Calculations on the gas-phase reaction Mo(NEt2)5 → Mo(NEt2)4 + NEt2 with ωB97M-V//PBE0-D3(BJ) (remark: not checked against measurements) yield a bond dissociation enthalpy (BDE) at 298 K of 75.8 kJ mol⁻¹, a ΔG (298 K, 1 bar) of 4 kJ mol⁻¹, a ΔG (500 K, 1 bar) of -39 kJ mol⁻¹ and a ΔG (700 K, 1 bar) of -78 kJ mol⁻¹. Calculations on the gas-phase reaction IrCp(CO)(N2) → IrCp(N2) + CO with ωB97M(2)//PBE0-D3(BJ) (remark: not checked against measurements) yield a bond dissociation enthalpy (BDE) at 298 K of 280.8 kJ mol⁻¹. Calculations on the gas-phase reaction SiHMe3 → SiHMe2 + Me with CCSD(T)//PBE0-D3(BJ) yield a bond dissociation enthalpy (BDE) at 298 K of 379.6 kJ mol⁻¹. Calculations on the gas-phase reaction GeMeF3 → GeF3 + Me with ωB97M(2)//PBE0-D3(BJ) yield a bond dissociation enthalpy (BDE) at 298 K of 365.7 kJ mol⁻¹. With PBE0-D3(BJ), we obtain for the gas-phase reaction TiCl3(NC4H8) → TiCl3 + NC4H8 (NC4H8: pyrrolidino) (remark: not checked against measurements) a bond dissociation enthalpy (BDE) at 298 K of 286.8 kJ mol⁻¹ and a ΔS of reaction at T = 298 K and p = 1 bar of 174 J/(mol K). Calculations on the gas-phase reaction GeH2(AsH3) → GeH2 + AsH3 with ωB97M(2)//PBE0-D3(BJ) (remark: not checked against measurements) yield a bond dissociation enthalpy (BDE) at 298 K of 67.9 kJ mol⁻¹. Calculations on the gas-phase reaction AsMe2(hmds) → AsMe2 + hmds (hmds: bis(trimethylsilyl)amido) with r2SCAN-D4//PBE0-D3(BJ) (remark: not checked against measurements) yield a bond dissociation enthalpy (BDE) at 298 K of 264.0 kJ mol⁻¹. With r2SCAN-D4//PBE0-D3(BJ), we obtain for the gas-phase reaction MoCl5(NHtBu) → MoCl5 + NHtBu (remark: not checked against measurements) a bond dissociation enthalpy (BDE) at 298 K of 147.3 kJ mol⁻¹. With ωB97M-V//PBE0-D3(BJ), we obtain for the gas-phase reaction IrCp(CO)(NH3) → IrCp(CO) + NH3 (remark: not checked against measurements; a ground state's spin is unsure) a bond dissociation enthalpy (BDE) at 298 K of 145.9 kJ mol⁻¹, a ΔG (298 K, 1 bar) of 99 kJ mol⁻¹, a ΔG (500 K, 1 bar) of 67 kJ mol⁻¹ and a ΔG (700 K, 1 bar) of 34 kJ mol⁻¹. Calculations on the gas-phase reaction GeHBr3 → GeBr3 + H with ωB97M-V//PBE0-D3(BJ) yield a bond dissociation enthalpy (BDE) at 298 K of 310.8 kJ mol⁻¹, a ΔG (298 K, 1 bar) of 275 kJ mol⁻¹, a ΔG (500 K, 1 bar) of 250 kJ mol⁻¹ and a ΔG (700 K, 1 bar) of 225 kJ mol⁻¹. Calculations on the gas-phase reaction RhBr3 → RhBr2 + Br with PBE0-D3(BJ) (remark: not checked against measurements; a ground state's spin is unsure) yield a bond dissociation enthalpy (BDE) at 298 K of 172.5 kJ mol⁻¹ and a ΔS of reaction at T = 298 K and p = 1 bar of 125 J/(mol K). With ωB97M(2)//PBE0-D3(BJ), we obtain for the gas-phase reaction Ti(MeCp)(OMe)3 → Ti(MeCp)(OMe)2 + OMe (remark: not checked against measurements) a bond dissociation enthalpy (BDE) at 298 K of 361.8 kJ mol⁻¹. With CCSD(T)//PBE0-D3(BJ), we obtain for the gas-phase reaction HfCl3(OMe) → HfCl3 + OMe (remark: not checked against measurements) a bond dissociation enthalpy (BDE) at 298 K of 525.0 kJ mol⁻¹. Calculations on the gas-phase reaction CoBr2 → CoBr + Br with ωB97M-V//PBE0-D3(BJ) (remark: unsure, as CCSD(T) disagrees) yield a bond dissociation enthalpy (BDE) at 298 K of 337.9 kJ mol⁻¹, a ΔG (298 K, 1 bar) of 301 kJ mol⁻¹, a ΔG (500 K, 1 bar) of 275 kJ mol⁻¹ and a ΔG (700 K, 1 bar) of 248 kJ mol⁻¹. With ωB97M(2)//PBE0-D3(BJ), we obtain for the gas-phase reaction MnBr3 → MnBr2 + Br a bond dissociation enthalpy (BDE) at 298 K of 116.1 kJ mol⁻¹. With CCSD(T)//PBE0-D3(BJ), we obtain for the gas-phase reaction BEtCl2 → BEtCl + Cl (remark: not checked against measurements) a bond dissociation enthalpy (BDE) at 298 K of 502.9 kJ mol⁻¹. Calculations on the gas-phase reaction WCl5(PH3) → WCl5 + PH3 with ωB97M-V//PBE0-D3(BJ) (remark: this method missed its lab check; spin-orbit coupling is treated only roughly) yield a bond dissociation enthalpy (BDE) at 298 K of 64.6 kJ mol⁻¹, a ΔG (298 K, 1 bar) of 23 kJ mol⁻¹, a ΔG (500 K, 1 bar) of -6 kJ mol⁻¹ and a ΔG (700 K, 1 bar) of -33 kJ mol⁻¹. Calculations on the gas-phase reaction Pt(vtms)(CO)3 → Pt(vtms)(CO)2 + CO (vtms: vinyltrimethylsilane) with PBE0-D3(BJ) (remark: not checked against measurements) yield a bond dissociation enthalpy (BDE) at 298 K of 20.6 kJ mol⁻¹ and a ΔS of reaction at T = 298 K and p = 1 bar of 143 J/(mol K). Calculations on the gas-phase reaction AlH3(py) → AlH3 + pyridine (py: pyridine) with ωB97M-V//PBE0-D3(BJ) (remark: this method missed its lab check) yield a bond dissociation enthalpy (BDE) at 298 K of 124.2 kJ mol⁻¹, a ΔG (298 K, 1 bar) of 87 kJ mol⁻¹, a ΔG (500 K, 1 bar) of 61 kJ mol⁻¹ and a ΔG (700 K, 1 bar) of 35 kJ mol⁻¹. Calculations on the gas-phase reaction Zn(acac)2(SMe2) → Zn(acac)2 + Me2S (acac: acetylacetonato) with r2SCAN-D4//PBE0-D3(BJ) (remark: not checked against measurements) yield a bond dissociation enthalpy (BDE) at 298 K of 27.9 kJ mol⁻¹. With ωB97M-V//PBE0-D3(BJ), we obtain for the gas-phase reaction ZrCl3(SMe) → ZrCl3 + SMe (remark: not checked against measurements) a bond dissociation enthalpy (BDE) at 298 K of 340.4 kJ mol⁻¹, a ΔG (298 K, 1 bar) of 293 kJ mol⁻¹, a ΔG (500 K, 1 bar) of 259 kJ mol⁻¹ and a ΔG (700 K, 1 bar) of 227 kJ mol⁻¹. Calculations on the gas-phase reaction SnCl3(StBu) → SnCl3 + StBu with PBE0-D3(BJ) (remark: not checked against measurements) yield a bond dissociation enthalpy (BDE) at 298 K of 269.7 kJ mol⁻¹ and a ΔS of reaction at T = 298 K and p = 1 bar of 182 J/(mol K). With ωB97M-V//PBE0-D3(BJ), we obtain for the gas-phase reaction Ga(dmamp) → Ga + dmamp (dmamp: 1-dimethylamino-2-methyl-2-propoxo) (remark: not checked against measurements) a bond dissociation enthalpy (BDE) at 298 K of 424.5 kJ mol⁻¹, a ΔG (298 K, 1 bar) of 383 kJ mol⁻¹, a ΔG (500 K, 1 bar) of 353 kJ mol⁻¹ and a ΔG (700 K, 1 bar) of 323 kJ mol⁻¹. With PBE0-D3(BJ), we obtain for the gas-phase reaction Rh(thd)(C2H4)2 → Rh(C2H4)2 + thd (thd: 2,2,6,6-tetramethyl-3,5-heptanedionato) (remark: not checked against measurements) a bond dissociation enthalpy (BDE) at 298 K of 361.7 kJ mol⁻¹ and a ΔS of reaction at T = 298 K and p = 1 bar of 240 J/(mol K). Calculations on the gas-phase reaction TiCl3(OtBu) → TiCl2(OtBu) + Cl with PBE0-D3(BJ) yield a bond dissociation enthalpy (BDE) at 298 K of 387.9 kJ mol⁻¹ and a ΔS of reaction at T = 298 K and p = 1 bar of 149 J/(mol K). With ωB97M(2)//PBE0-D3(BJ), we obtain for the gas-phase reaction TaF5(NHMe2) → TaF5 + HNMe2 (remark: not checked against measurements) a bond dissociation enthalpy (BDE) at 298 K of 152.7 kJ mol⁻¹. Calculations on the gas-phase reaction B(tBu)Cl2 → BCl2 + tBu with r2SCAN-D4//PBE0-D3(BJ) (remark: not checked against measurements) yield a bond dissociation enthalpy (BDE) at 298 K of 358.6 kJ mol⁻¹. Calculations on the gas-phase reaction PMe2(nPr) → PMe2 + nPr with ωB97M-V//PBE0-D3(BJ) yield a bond dissociation enthalpy (BDE) at 298 K of 303.0 kJ mol⁻¹, a ΔG (298 K, 1 bar) of 246 kJ mol⁻¹, a ΔG (500 K, 1 bar) of 207 kJ mol⁻¹ and a ΔG (700 K, 1 bar) of 167 kJ mol⁻¹. With ωB97M-V//PBE0-D3(BJ), we obtain for the gas-phase reaction SiMe3(OiPr) → SiMe2(OiPr) + Me a bond dissociation enthalpy (BDE) at 298 K of 399.2 kJ mol⁻¹, a ΔG (298 K, 1 bar) of 349 kJ mol⁻¹, a ΔG (500 K, 1 bar) of 314 kJ mol⁻¹ and a ΔG (700 K, 1 bar) of 280 kJ mol⁻¹. Calculations on the gas-phase reaction In(NHMe)3 → In(NHMe)2 + NHMe with PBE0-D3(BJ) (remark: not checked against measurements) yield a bond dissociation enthalpy (BDE) at 298 K of 241.7 kJ mol⁻¹ and a ΔS of reaction at T = 298 K and p = 1 bar of 175 J/(mol K). Calculations on the gas-phase reaction MoEt4 → MoEt3 + Et with PBE0-D3(BJ) yield a bond dissociation enthalpy (BDE) at 298 K of 238.7 kJ mol⁻¹ and a ΔS of reaction at T = 298 K and p = 1 bar of 200 J/(mol K). With ωB97M-V//PBE0-D3(BJ), we obtain for the gas-phase reaction ZnCl2(thf) → ZnCl2 + THF (thf: tetrahydrofuran) (remark: not checked against measurements) a bond dissociation enthalpy (BDE) at 298 K of 74.5 kJ mol⁻¹, a ΔG (298 K, 1 bar) of 33 kJ mol⁻¹, a ΔG (500 K, 1 bar) of 3 kJ mol⁻¹ and a ΔG (700 K, 1 bar) of -27 kJ mol⁻¹.